Computed values

crystal, symmetry, case, method, remark, result
strontium copper zinc silicide (Sr2Cu4ZnSi3), "P-4m2, tetragonal", "neutral Sr interstitial, 30-atom supercell", SG4, -, DOS within ~0.4 eV of EF 0.391 states/eV per atom
A15 V3Au, -, "substitutional Al impurity at the Au site, substituted fraction x = 1/8", HISS, -, DOS within ~0.4 eV of EF 0.571 states/eV per atom
GeSiC3, "Cm, monoclinic", "substitutional Sn impurity at the C site (site 6 of 6), substituted fraction x = 1/18", DFT-r2SCAN, -, DOS within ~0.4 eV of EF 0.097 states/eV per atom
Ga3AlN3P, "P3m1, trigonal", -, DFT-HSE06, -, DOS within ~0.4 eV of EF 0.030 states/eV per atom
V6WGe, Pm-3, "Mo substituting for W, 1 in 4", r2SCAN+rVV10, -, DOS within ~0.4 eV of EF 0.851 states/eV per atom
Pd2Au3CuSn6, P-3m1, -, DFT-r2SCAN, -, DOS within ~0.4 eV of EF 0.354 states/eV per atom
intermetallic YNi3Zn2, "Cmmm, orthorhombic", "neutral interstitial O, 36-atom supercell", DFT-PBEsol, -, DOS within ~0.4 eV of EF 0.621 states/eV per atom
magnesium tin indium sulfide (MgSnIn4S8), "R3m, rhombohedral", -, HISS, -, DOS within ~0.4 eV of EF 0.099 states/eV per atom
intermetallic Ba4CaZn, "P4/mmm, tetragonal", -, rev-vdW-DF2, -, DOS within ~0.4 eV of EF 1.454 states/eV per atom
intermetallic NiAu7, "Fm-3m, cubic", -, DFT-HSE06, doubtful, DOS within ~0.4 eV of EF 0.284 states/eV per atom
intermetallic Zr4Ru, "I4/m, tetragonal", "neutral Ru on the Zr site, 25-atom supercell", r2SCAN+rVV10, -, DOS within ~0.4 eV of EF 0.940 states/eV per atom
YPdAu4, R3m, "Zn substituting for Au (6-fold site), 1 in 16", DFT-PBEsol, -, DOS within ~0.4 eV of EF 0.418 states/eV per atom
face-centered cubic zirconium, -, -, r2SCAN+SOC, -, DOS within ~0.4 eV of EF 1.410 states/eV per atom
intermetallic V3Mn2Fe, "P4/mmm, tetragonal", -, optPBE-vdW, -, DOS within ~0.4 eV of EF 0.997 states/eV per atom; spin polarization ratio near the Fermi energy 14.36 %; highest spin moment of any atom 1.314 Bohr magnetons
strontium iridium gallium oxide (SrIrGaO6), "P312, trigonal", -, DFT-PBEsol, -, DOS within ~0.4 eV of EF 0.640 states/eV per atom
Ti2Nb4CN5, "P1, triclinic", "neutral Ti-site vacancy (next to 6 N), 36-atom supercell", r2SCAN+D3(BJ), -, DOS within ~0.4 eV of EF 0.380 states/eV per atom